Computed values

Compound	Space group	Functional	Result
AgCu2VSe4	P-42m	r²SCAN	rms atomic displacement of silver per Cartesian direction at 0 K 0.050 Å; rms atomic displacement of copper per Cartesian direction at 0 K 0.050 Å; rms atomic displacement of vanadium per Cartesian direction at 0 K 0.041 Å; rms atomic displacement of selenium per Cartesian direction at 0 K 0.044 Å
Pt3Cs2S4	Fmmm, No. 69	r2SCAN+rVV10	formation energy -0.88 eV per atom